Simulation summary

When α-Ga2O3 (R-3c) with a 6.25% Ce fraction on the Ga sublattice (2.6×10²¹ cm⁻³) (regularly spaced neutral dopants, constrained to the pristine r2SCAN cell, no SO coupling) is calculated with r2SCAN (remark: not checked against measurements; dopant states pin the Fermi level, so the carrier count is an estimate), the theoretical mean energy of the minority-spin in-gap impurity band above the valence band maximum is 0.26 eV, the theoretical minimum energy E_min of the impurity-derived minority-spin gap states (vs. VBM) is 0.06 eV, the theoretical highest energy of the dopant-induced gap band in the minority spin channel with respect to the VBM is 0.37 eV, the filling fraction of the minority-spin dopant-induced band in the bandgap is 100 %, the degree of localisation on Ce of the minority-spin impurity band in the gap is 7 % and the contribution from the neighbours of Ce to the impurity band in the band gap (minority spin) is 47 %. We ran r2SCAN on SiGe (F-43m) with Mg on 1.56% of the Si sites (3.7×10²⁰ cm⁻³) (ordered alloy, periodic array of neutral dopants, at the undoped r2SCAN lattice, no spin-orbit coupling) (remark: not checked against measurements; its carriers are neither clearly free nor bound; the valence band edge is ill-defined) and found that its theoretical mean energy of the minority-spin in-gap impurity band above the valence band maximum is 0.08 eV, its theoretical minimum energy E_min of the impurity-derived minority-spin gap states (vs. VBM) is 0.00 eV, its theoretical highest energy of the dopant-induced gap band in the minority spin channel with respect to the VBM is 0.22 eV, its filling fraction of the minority-spin dopant-induced band in the bandgap is 26 %, its degree of localisation on Mg of the minority-spin impurity band in the gap is 3 % and its contribution from the neighbours of Mg to the impurity band in the band gap (minority spin) is 29 %. We ran TASK on r2SCAN geometries on In-site-doped InP (F-43m) with 3.1×10²⁰ Pb atoms per cm³ (1.56% of that sublattice) (ordered neutral dopants, r2SCAN+rVV10 lattice parameters of the pristine host, spin-orbit coupling neglected) (remark: not checked against measurements) and found that its theoretical mean energy of the minority-spin in-gap impurity band above the valence band maximum is 1.58 eV, its theoretical minimum energy E_min of the impurity-derived minority-spin gap states (vs. VBM) is 1.31 eV, its theoretical highest energy of the dopant-induced gap band in the minority spin channel with respect to the VBM is 1.64 eV, its filling fraction of the minority-spin dopant-induced band in the bandgap is 2 %, its degree of localisation on Pb of the minority-spin impurity band in the gap is 28 % and its contribution from the neighbours of Pb to the impurity band in the band gap (minority spin) is 49 %. When cubic BN (F-43m) with Mg at 1.56% of the B positions and a dopant density of 1.3 × 10²¹ /cm³ (regularly spaced neutral dopants, constrained to the pristine r2SCAN cell, no SO coupling) is calculated with r2SCAN (remark: not checked against measurements; its carriers are neither clearly free nor bound; the valence band edge is ill-defined), the theoretical mean energy of the minority-spin in-gap impurity band above the valence band maximum is 0.17 eV, the theoretical minimum energy E_min of the impurity-derived minority-spin gap states (vs. VBM) is 0.09 eV, the theoretical highest energy of the dopant-induced gap band in the minority spin channel with respect to the VBM is 0.28 eV, the filling fraction of the minority-spin dopant-induced band in the bandgap is 51 %, the degree of localisation on Mg of the minority-spin impurity band in the gap is 4 % and the contribution from the neighbours of Mg to the impurity band in the band gap (minority spin) is 39 %.